LaSmYMgO5Cl (P21/c) / r²SCAN / formation energy: -3.46 eV atom⁻¹
O12Si4Sr2Th (P4/nbm, #125) / r²SCAN / volumetric mass density: 4.51 g/cm³ / cohesive energy: 6.59 eV atom⁻¹
CuLiP4Rb4Sc2 (I222, #23) / r2SCAN+rVV10 / incompressibility: 32 GPa
B6N3Sc4Ta2 (P-3m1, #164) / r²SCAN / modulus of rigidity: 193 GPa / Young modulus: 456 GPa
GeNiSe (Pca2_1, #29) / r²SCAN / volumetric mass density: 7.16 g/cm³ / decomposition energy (negative if stable): 22 meV/atom / cohesive energy: 3.99 eV atom⁻¹ / total density of states (TDOS) at EF: 0.05 per eV per atom
YGe (Cmcm) / r²SCAN / modulus of rigidity: 57 GPa / Young modulus: 139 GPa
SrZr2N3 (P63mc) / r²SCAN / incompressibility: 186 GPa
Hf2MnO5 (Cmcm, #63) / HSE06 / magnetic moment per atom: 0.00 μB/atom